Calculated properties

Calculations on the C_O–K_i pair in α-quartz silicon(IV) oxide [P3221] (net spin 2 μB at charge +1 and 1 μB at charge 0, in a metastable form at charge 0) with HSE06 + one-dimensional multiphonon theory (remark: the carrier changes its orbital on the way; from an extrapolated curve; other routes probably dominate; such values missed their lab check badly, and real capture can be far faster) yield a direct multiphonon capture cross-section at 300 K (electron capture at charge +1) of 8.1e-24 cm², a direct multiphonon capture cross-section at 150 K (electron capture at charge +1) of 1.8e-24 cm², a direct multiphonon capture cross-section at 450 K (electron capture at charge +1) of 6.3e-23 cm², a direct multiphonon capture coefficient at 300 K (electron capture at charge +1) of 1.3e-16 cm³/s and an activation energy of the capture cross-section near 300 K (electron capture at charge +1) of 0.10 eV.
Calculations on gaseous VBr2 (name: vanadium dibromide) with binary-encounter-Bethe (BEB) theory on G0W0 levels//ωB97X-D3(BJ) (remark: not checked against measurements) yield an electron-impact ionization rate coefficient (Maxwellian electrons, kT = 2 eV) of 4.2e-16 m³/s, an electron-impact ionization rate coefficient (Maxwellian electrons, kT = 3 eV) of 3.4e-15 m³/s, an electron-impact ionization rate coefficient (Maxwellian electrons, kT = 5 eV) of 2.1e-14 m³/s and an electron-impact ionization rate coefficient (Maxwellian electrons, kT = 10 eV) of 9.9e-14 m³/s.
Calculations on (111) cleavage with Mn replacing Ir atoms at the fracture plane in cubic iridium [Fm-3m] (3.91 Mn per nm² or 1 per 4 primitive cells of the plane, neutral cell, cut between atomic planes 2.22 Å apart) with r2SCAN (remark: not checked against measurements) yield a relaxed work of separation (both faces together) of 4.96 J/m².
Calculations on the point defect Ca_i in zincblende indium monophosphide [F-43m] (in the lowest form on its migration path) with HSE06 (remark: a rival form or path lies close; the same calculation in r2SCAN missed its lab check) yield an isotropic principal value of the elastic dipole (positive if it expands the crystal) (charge +2, Fermi level at the valence band top) of 12.8 eV.
Calculations on a random atom in amorphous oxide of In and Ga in the atomic ratio 1:2 (defect-free) with HSE06 ΔSCF on r2SCAN geometries (remark: not checked against measurements; a learned potential made the glass) yield a core-level Ga 2p binding-energy shift (relative to its element's mean in the defect-free film, mean over 16 sites) of -0.12 eV, a core-level Ga 2p binding-energy shift (relative to its element's mean in the defect-free film, lowest of 16 sites) of -0.54 eV, a core-level Ga 2p binding-energy shift (relative to its element's mean in the defect-free film, highest of 16 sites) of 0.33 eV, a scatter (1σ) of the core-level Ga 2p binding-energy shift (over 16 sites) of 0.25 eV, a core-level Ga 2p binding-energy shift (relative to its element's mean in the defect-free film, mean over the 7 sites where it's bonded to 4 O) of -0.16 eV and a core-level Ga 2p binding-energy shift (relative to its element's mean in the defect-free film, mean over the 8 sites where it's bonded to 5 O) of -0.09 eV.
Calculations on interstitial O near the interface of amorphous HfO2 on amorphous Al2O3 (5.1 Å into the amorphous Al2O3 from interface 2, bonded to 2 O at charge +2, bonded to 3 Al at charge -2, Fermi level at the VBM of amorphous HfO2, against O2 molecules) with HISS (remark: one site in one model; its depth differs with its charge; not checked against measurements) yield a formation energy (charge +2) of -1.35 eV and a formation energy (charge +1) of 0.05 eV.
Calculations on the gas-phase abstraction Ru(MeCp)2 + Cl → Ru(cyclo[C(CH2)CHCHCHCH])(MeCp) + HCl with PW6B95-D3(BJ)//ωB97X-D3(BJ) (remark: the same calculation in ωB97M-V missed its lab check on transition metals' reaction enthalpies) yield a reaction enthalpy at 298 K of -47.0 kJ/mol.
With HSE06//r2SCAN+rVV10, we obtain for diamond(111), with one H on each top C atom, after replacing 13.7 H per nm² by Cl (0.88 nm² cell) (remark: r2SCAN+rVV10 missed its lab check on level shifts; this coverage is unstable against its neighbours, or a lower structure was missed) a highest occupied level of the slab's upper half (relative to vacuum) of -6.54 eV and a lowest unoccupied level of the slab's upper half (relative to vacuum) of -4.06 eV.
With r2SCAN with a full core hole, we obtain for an O atom (neighbours Ga at 1.84 Å (which has 4 O), Ga at 1.89 Å (4 O), Zn at 2.01 Å (5 O)) in a-In–Ga–Zn–O with cation ratio In:Ga:Zn = 1:3:6 (defect-free, quenched sample 5, 1 eV broadening, energy scale calibrated to ZnO's measured peak) (remark: such values missed their lab check; a learned potential made the glass) an onset of the O K-edge absorption (where the cross-section reaches 0.25 Mb) of 532.24 eV, a centroid of the O K-edge absorption (over 528 to 548 eV) of 538.56 eV, a peak energy of the O K-edge absorption (1st of 2 peaks) of 537.9 eV and a peak energy of the O K-edge absorption (2nd of 2 peaks) of 542.1 eV.
With PBEsol on HSE06 geometries, we obtain for the Ge_La–V_La pair in hexagonal lanthanum sesquioxide (charge -1, spin 1/2, about C1 symmetry, nucleus: La with 7 O at 2.34 to 2.71 Å, 2.71 Å from the atom with the most spin) (remark: this charge is never the stable one) a net spin on the atom (in its Voronoi cell) of -0.006 electrons.
Calculations on an extra Ba atom in porous OSG (SiCOH) with CH3:Si = 2:3 (charge +1, mean over cells' lowest sites) with r2SCAN (remark: this method missed its lab check; the glass is a bond-switching model) yield a distance from Ba to its nearest atom of 2.80 Å.
Calculations on a C atom (bonded to H and 2 C, and to Si of the surface; one of 2 alike) of intact adsorbed CpH on bare NiSi (010) substrate (Pnma axes, b < a, c) (coverage 0.89 per nm²) with r2SCAN ΔSCF on r2SCAN+rVV10 geometries (remark: its lab check passed, but had no case like this; the thin slab distorts; the surface is metastable, as it has a lower form) yield a core-level C 1s binding energy (from the Fermi level, calibrated to one measured line) of 283.99 eV.